First-principles data

Formula & Space group & Functional & Remark & ΔE_mix vs. P42/mmc CsAgC2 and P42/mmc CsAgSi2 [meV/atom] \\
\hline
AgCsSiC & Ama2 & DFT (r2SCAN) & doubtful: the cell and its end members may not have kept one structure & 258.2 \\